Simulation summary

| Compound | Functional | Remark | Result |
|---|---|---|---|
| an interstitial N2 molecule in amorphous In-Ga oxide (In:Ga = 1:1) | DFT-HSE06 | a learned potential made the glass; not checked against measurements; a lower hop is often missed; one hop doesn't show how mobile it is | standard deviation of the lowest single-hop N2 migration barrier over void-adjacent sites in charge state 0 1.03 eV |
| interstitial N2 in amorphous InGaZnO_x (In:Ga:Zn = 2:2:1) | DD-PBE0 | a learned potential made the glass; not checked against measurements; a lower hop is often missed; one hop doesn't show how mobile it is; the sites that gave a value needn't be typical | standard deviation of the lowest single-hop N2 migration barrier over void-adjacent sites in charge state 0 0.54 eV |
| interstitial N2 in low-density a-InGaZnO4 (5.53 g/cm³) | DFT-HSE06 | a learned potential made the glass; not checked against measurements; a lower hop is often missed; one hop doesn't show how mobile it is | standard deviation of the lowest single-hop N2 migration barrier over void-adjacent sites in charge state 0 1.09 eV |
| molecular H2 interstitial defect in amorphous InGaO (In/Ga = 1/2) | DFT-HSE06 | a learned potential made the glass; not checked against measurements | standard deviation of the lowest single-hop H2 migration barrier over void-adjacent sites in charge state 0 0.48 eV |
| interstitial N2 in amorphous InGaZnO_x (In:Ga:Zn = 3:2:1) | DFT-r2SCAN | a learned potential made the glass; not checked against measurements; a lower hop is often missed; one hop doesn't show how mobile it is | standard deviation of the lowest single-hop N2 migration barrier over void-adjacent sites in charge state 0 0.79 eV |